According to HSE06 on r2SCAN geometries, an O atom (bonded to 1 In and 2 Zn; 3.90 Å from the defect) at interstitial H (charge -1; as H on metal; nearest metals Zn at 1.6 Å, In at 2.5 Å, Zn at 2.7 Å, Zn at 3.0 Å and In at 3.1 Å) in a-InGaZnO₄ at a low density of 4.75 g/cm³ (remark: such values missed their lab check; a learned potential made the glass; usually not the lowest form at this charge; includes a lasting rearrangement of the glass) has an oxygen-17 quadrupolar coupling C_Q of 5.91 MHz.